A Ni substitutional on C (Ni_C) in 3C-SiC (neutral) was studied in HSE06 (partly with r2SCAN force constants) + T-matrix (remark: not checked against measurements; from a small supercell, whose images affect the defect strongly), where its resonance frequency for phonon scattering equals 3.2 THz.
The reaction SiH4(g) + Cl* → H* + SiH3Cl(g) (exchange with a surface group; the two bonds swap partners) at a surface Si atom on Cl-covered Si(001)-2×1, with one P atom just under the site (2.36 nm² cell) was studied in r2SCAN+rVV10, where its H-Si internuclear distance across the new bond in the optimized product structure equals 1.49 angstrom.
A Cr substitutional on Ga (Cr_Ga) in beta-Ga2O3 (on the Ga site with 6 O neighbours at a mean 2.00 Å, net spin 2 μB at charge +1 and 3 μB at charge 0) was studied in DD-r2SCAN (remark: such barriers missed their lab check, and real ones can be far lower), where its classical electron-capture energy barrier from the crossing of the configuration-coordinate curves, initial charge +1 equals 1.88 eV and its electron capture barrier from Marcus theory (initial charge state +1) equals 2.28 eV.
Within RPBE on r2SCAN geometries, Zn diffusion by exchange with a vacancy in hexagonal TaSi2 (P6222) (on Si's site, paired with a vacancy of Si) (remark: the same calculation in r2SCAN missed its lab check) is found to have an extrinsic diffusion activation energy (fixed vacancy concentration) of 0.80 eV.
Cu on Zn's site next to interstitial H in wurtzite ZnO (P63mc) (charge +1, Cs symmetry, local vibrational mode: the highest of 4, mainly a stretch of O-H) was studied in PBEsol at r2SCAN's lattice, where its ν_harm equals 3363 cm-1.
Within r2SCAN+rVV10, a full inhibitor layer of acetone (bound by acetone → C3H5O* + ½ H2) on bare Mo(110) (1.54 nm² cell, 4.6 molecules per nm²) is found to have an electronic work function (eWF) of 3.22 eV.
loss of Cl⁻ from gaseous NbOCl⁻ to give NbO was studied in ωB97M-V//ωB97X-D3(BJ) (remark: not checked against measurements), where its 0 K dissociation energy equals 2.61 eV.
Within r2SCAN-D4//ωB97X-D3(BJ), gaseous AlH2(NEtMe) (name: (ethylmethylamido)dihydridoaluminium) (remark: this method's mean absolute error is over its lab check's limit) is found to have an ionization energy without geometry relaxation of 8.25 eV.
Within PBEsol at r2SCAN's lattice, a pair made of the O vacancy and a N substitutional on O (V_O–N_O) in monoclinic HfO2 (P21/c) (charge +3, at a 3-fold site of O, C1 symmetry) is found to have a N–O bond length at the defect of 1.502 angstrom.
Within HSE06-D3(BJ)//r2SCAN+rVV10, the reaction Hf(NMe2)4 → Hf(NMe2)3* + NMe2* (dissociative adsorption) on clean (100) surface of MgO (1.41 nm² cell) (remark: not checked against measurements) is found to have a ΔE_ads before reaction (negative if bound) of -2.35 eV.
Within HSE06 at r2SCAN's lattice, Si on Ge's site next to a vacancy of Ge in rutile GeO2 (P42/mnm) (charge -4, C1 but nearly Cs symmetry, local vibrational mode: the only one, mostly of atoms other than the defect's Si) (remark: its lab check passed, but had no case like this) is found to have a ν_harm of 984 cm-1.
B trapped at a vacancy in Ru (P63/mmc) (B next to 8 Ru) was studied in r²SCAN, where its B LVM energy (lowest of 3 modes, fixed host) equals 14 meV, its ħω_2 of B in the frozen host (ω1 ≤ ω2 ≤ ω3) equals 34 meV and its ħω_max of the three B modes (fixed host) equals 44 meV.